First-principles data

compound; space group; system; theory; remark; result
Rh3 cluster on a (101)-oriented α-cristobalite SiO₂ substrate with NH₂ at an areal density of 4.9 nm⁻²; -; most stable structure located, not reacted with the substrate; r2SCAN+rVV10; "this method missed its lab check; may include a change of the surface itself; an atom lies within the surface; rests on an intact structure that is metastable against reacting with the surface; the surface is metastable, as it has a lower form"; ΔE for detaching one adatom to infinite separation on the surface 0.41 eV
reaction Ru(CH2CHCH2)2(cod)* → Ru(cyclo[CCH2CH2CHCHCH2CH2CH])(CH2CHCH2)2* + H* on Ru(0001) precovered with 7.5 NH per nm²; -; 1.59 nm² cell, cod: 1,5-cyclooctadiene; RPBE//rev-vdW-DF2; "the layer has a lower arrangement that the search missed; the reactant is unbound in this method, so this means little"; barrier height from the adsorbed reactant to the transition state 2.29 eV
a-Si₃N₄ with 4.3 NH₂/nm² and 4.3 NH/nm²; -; etch step (*N)2(*NH)Si(NH2) + HCl(g) → (*N)2(*NH)SiCl + NH3(g) (HCl replacing NH2), initial d(Si-N) = 1.71, 1.71, 1.81, 1.85 Å at the reacting Si, 1.71 Å bond broken, cell area 1.16 nm²; r2SCAN+rVV10; "this method missed its lab check on barriers; a higher saddle may lie on the way; its edge-sharing tetrahedra may be unusually reactive; one patch of a glass that a learned potential made; one site of one small amorphous model; the saddle covers only a later part of the step; the surface is metastable, as it has a lower form"; ΔETS vs. isolated reactants 0.43 eV
baddeleyite-type hafnium dioxide; -; Sn–In complex (Sn(Hf)–In(Hf)), charge 0, spin 1/2, about C1 symmetry, nucleus: O with 3 Hf at 2.04 to 2.19 Å, 2.68 Å from the atom with the most spin; DFT-HSE06; a lower, rearranged state exists; "¹⁷O Fermi contact term -12.0 MHz; ¹⁷O dipolar hyperfine coupling T (A∥ = a_iso + 2T) -10.7 MHz; net spin within the atom's Voronoi cell 0.060 electrons; PAW-sphere s spin population of the atom 0.002 electrons; spin-up minus spin-down p occupation in the atom's PAW sphere 0.055 electrons"
Ir (iridium); Fm3̄m, #225; cleavage fracture on a (111) plane decorated with Pb_Ir substitutional defects, Pb coverage 3.91 atoms nm⁻² or 1 per 4 primitive 1×1 cells, no net cell charge, cleavage through a 2.22 Å interlayer gap; PBEsol on rescaled r2SCAN geometries; not checked against measurements; ideal work of separation to form two relaxed surfaces 3.28 J m-2
a Si dangling bond (backed by three Si) near the interface of Al2O3 on Si(001); -; 0.5 Å into the Si from interface 2, the lower (001) face of Si against Al2O3, total charge 0, reaction: among the atoms of Si-Cl + H2O, a step that breaks Si-Cl, Al-O and O-H and forms Si-O, Al-Cl and O-H; HISS; "one path at one site in one model; a more direct path may be much lower; more than one step, with one saddle converged; the products have a lower arrangement; not checked against measurements"; reverse energy barrier 1.15 eV
NH₃* + I* → NH₂* + HI* step on the (110) facet of tetragonal-phase MoSi₂ with Mo/Si termination; -; -; RPBE//rev-vdW-DF2; -; reaction barrier referenced to the separately adsorbed reactants 1.86 eV
•In≡P2O dangling bond with an added F, near the HfO₂/InP(001) interface with In termination; -; depth 1.0 Å in InP from interface 2, between its lower cation-terminated (001) face and HfO₂; DFT-r2SCAN; "one site in one model; the carrier is trapped on other atoms nearby; the site was built around H, so may be tight; a lower structure may be missing; not checked against measurements"; energy required to remove the F atom to a free neutral atom at fixed defect charge 0 5.21 eV
F on O's site in amorphous In-Zn oxide (In:Zn = 1:1); -; at an O site originally bonded to Zn at 1.97 Å, Zn at 1.98 Å, Zn at 2.02 Å, In at 2.21 Å; HISS; "a learned potential made the glass; not checked against measurements; one site in one model"; Fermi level, counted upwards from the conduction band minimum, at which the ion takes two electrons and parts into a neutral O vacancy and a distant ion (charge +1) 1.00 eV
short-circuited Pt(111)/wurtzite AlN(0001)/Pt(111) capacitor; -; 8 cation planes thick, fcc Pt strained to fit the film, abrupt single-domain model, with 2/3 N added for each outermost cation at its top interface, polarized toward the top interface; r2SCAN+rVV10; "the same calculation in HSE06 missed its lab check; an electrode reconstructed"; "electron Schottky barrier height with polarization pointing away from the interface 3.50 eV; electron Schottky barrier height with polarization pointing toward the interface 3.27 eV; φBp at the interface where P points from the electrode into the film 1.42 eV; hole Schottky barrier height with polarization pointing toward the interface 1.65 eV"
hydroxylated α-Al2O3(0001), with 15.3 bridging OH per nm²; -; "band of the rock of CH3 bonded to Si (mixed with the bend of OH bonded to two Al; the highest in wavenumber of 3 such; 2 modes per cell) at the reacting site before the step O-SiMe3* + Al2Me6 → O-Al2Me5* + SiMe4 (earlier: SiMe3(NMe2) binds at O-H and loses NMe2 as HNMe2), 1.4 nm² cell"; r2SCAN+rVV10; such values missed their lab check in r2SCAN+rVV10; "lowest harmonic frequency in the band 840 1/cm; max. harmonic freq. in the band 852 1/cm"
hydroxylated bixbyite In₂O₃(111) with 3.4 bridging OH/nm²; -; reaction O-H* + Hf(NEtMe)4 → O-Hf(NEtMe)3* + HNEtMe (first ligand exchange), 1.78 nm² supercell; r2SCAN+rVV10; "this method missed its lab check on barriers; a barrierless path may exist; the path ends above the lowest product, and the step's own rise may be far lower"; energetic span of the reaction path, desorption included (largest rise from any state to a later one) 1.17 eV
clean Si(001)-2×1; -; "band of the antisymmetric Si-C stretch of C bonded to four Si (mixed with the rock of SiH3 bonded to Si; rock of SiH2 bonded to C and Si; the lower in wavenumber of 2 such; one mode per cell) at the reacting site after the step Si2H6(g) → Si2H5* + H* (at the two atoms of one dimer (bare Si and bare C)), 2.4 nm² cell"; r2SCAN+rVV10; "not checked against measurements; the product may have lower forms; less sure, as it couples to atoms that were held"; IIR per cell (E ⊥ surface) 0.0 km/mol
bare (111)-oriented rhodium surface; -; ordered monolayer of the carboxylic acid C11H5F17O2 (R-COOH → RCOO* + ½ H2, R = 1H,1H,2H,2H-perfluorodecyl), 2.68 molecules/nm², 1 per cell; r2SCAN+rVV10 on rev-vdW-DF2 geometries; "this kind of calculation missed its lab check; such changes were mostly too negative"; work-function modification Δϕ due to the coating -0.81 eV
Al₂SbAs; P4̄m2, #115; Ge dopant on an Al site (Ge(Al)), alloy with an ordered atomic arrangement; r2SCAN+rVV10 with HSE06 band edges; "a further charge may be stable; this method missed its lab check"; "max. stable charge state q 1 e; lower end of the stable charge-state range 0.00 e"
bare TiN(100) surface; -; "surface Ti atom (bonded to 5 N, and to Si of the adsorbate; level with the adsorbate-free surface's top heavy atom) beside the adsorbed product of the step SiH2I2 → SiH2I* + I*, at a coverage of 0.86/nm²"; r2SCAN+rVV10; "the program warned about the relaxation's electronic state; the product may have lower forms"; "minimum Ti–N bond length 2.09 angstrom; longest Ti–N bond length 2.16 angstrom; titanium–silicon bond distance to the adsorbate 2.64 angstrom"
BN; F-43m; Ni on B's site, charge 0, spin 3/2, about Td symmetry, nucleus: B with 4 N at 1.56 to 1.57 Å, 4.44 Å from the atom with the most spin, mean of 12 alike; DFT-HSE06; in a test radical the isotropic part was over 25% off the all-electron value; "¹¹B Fermi contact term A_iso -0.22 MHz; A_dip(¹¹B) (A∥ = A_iso + 2A_dip) 0.30 MHz"
W(110), with half a layer of O in threefold hollows (2×1); -; "surface W atom (bonded to 2 O and 10 W, and to N of the adsorbate; 1.1 Å below the adsorbate-free surface's top heavy atom) beside the adsorbed product of the step NH3 → NH2* + H* (NH3 dissociates at a bond to H), coverage 0.88 per nm²"; RPBE ΔSCF on r2SCAN+rVV10 geometries; "its lab check passed, but had no case like this; the product may have lower forms"; "binding energy of the W 4f7/2 photoemission line (zero at the Fermi level, calibrated using one measured line) 31.80 eV; ΔBE(W 4f7/2) vs. the substrate peak 0.41 eV"
indium gallium oxide (amorphous, 1 In per 5 Ga); -; "O atom (neighbours Ga at 1.84 Å (which has 4 O), Ga at 1.89 Å (4 O), Ga at 1.95 Å (5 O); 2.71 Å from the defect) at an O vacancy (charge 0; the missing O was bonded to 3 Ga; nearest metals Ga at 1.5 Å, Ga at 1.8 Å, Ga at 2.4 Å, Ga at 2.9 Å and In at 3.6 Å)"; r2SCAN with a full core hole; "such values missed their lab check; a learned potential made the glass"; "chemical shift of the O K absorption edge onset vs. the same atom with the defect absent 0.10 eV; O K-edge XANES centroid shift (same atom, with defect minus without) -0.22 eV"
unsupported 8-cation-layer Hf₀.₅Zr₀.₅O₂ (112) slab cleaved from the tetragonal P42/nmc phase; -; indices in the a, b, c = 3.6, 3.6, 5.2 Å setting, Hf/Zr alternating plane by plane, after adsorption of 5 H₂O per side per 37 Å² cell; r2SCAN+rVV10; "not checked against measurements; it may have no barrier to the lower form; some molecules are loosely bound and turn easily; sensitive to the arrangement of H; only metastable"; "mean cation–O bond length for 3-coordinate O on the lower-vacuum-level side 2.08 angstrom; average Bader charge of O bonded to 3 cations at the surface with the lower vacuum level -1.30 e; ⟨d(OH–cation)⟩ for OH bound to 1 cation (lower-vacuum-level surface) 2.15 angstrom; avg. Bader charge of 1-fold cation-coordinated OH on the slab face with lower E_vac -0.69 e; avg. bond length of OH bound to 2 cations (lower-E_vac face) 2.20 angstrom; average Bader charge q(OH) at sites with 2 nearest-neighbour cations on the face of lower vacuum level -0.70 e"
reaction Si3H8* + Cl* → SiH3SiH2SiH2* + HCl* on Si-terminated PtSi(011) (axes b < a < c) precovered with 6.3 Cl per nm²; -; supercell area of 1.58 nm²; rev-vdW-DF2; "this method missed its lab check on clean surfaces' barriers; the layer rearranges into a higher form than its reference, and a lower one may exist"; reaction barrier referenced to the separately adsorbed reactants 1.53 eV
O interstitial in amorphous In-Ga-Zn-O (In:Ga:Zn = 2:1:3); -; charge -2, as an oxide ion, with O bonded to Zn at 1.89 Å, Zn at 1.92 Å, Zn at 2.08 Å, Zn at 2.11 Å; DFT-r2SCAN; a learned potential made the glass; "highest harmonic wavenumber of the defect with the host atoms frozen 577 1/cm; AIM charge q(O) of that atom -1.30 e"
GeSe (amorphous); -; reaction Ge-Ge + H2S → Ge-SH + H-Ge of one molecule with one Ge-Ge bond, attack at Ge bearing 2 Se and 1 Ge, leaving Ge bearing 2 Se and 2 Ge at 103°, 110° and 127° to the reacting bond, one 2.6 Å bond chosen for low transition-state energy; transition-state theory on r2SCAN+rVV10; "not checked against measurements; a learned potential made the glass; other bonds change too; no tunnelling or back reaction"; "log₁₀ A (pre-exponential factor A in s⁻¹, with zero-point correction, 25 °C) 14.0; lg k at 400 °C (rate constant k in s⁻¹, reactant molecule already beside the bond) 9.3; log₁₀ A (pre-exponential factor A in s⁻¹, with zero-point correction, 400 °C) 13.1; lg k at 900 °C (rate constant k in s⁻¹, reactant molecule already beside the bond) 10.7; log₁₀ A (pre-exponential factor A in s⁻¹, with zero-point correction, 900 °C) 12.9"
4H-SiC; P63mc; Al on Si's site next to C on Si's site, 4H polytype, charge 0, spin 1/2, on the quasi-cubic site of Si and the quasi-cubic site of Si, about C1 symmetry, nucleus: C with 3 Si at 1.85 to 1.87 Å and 1 Al at 1.96 Å, 3.26 Å from the atom with the most spin; r2SCAN on HSE06 geometries; -; net spin within the atom's Voronoi cell 0.083 electrons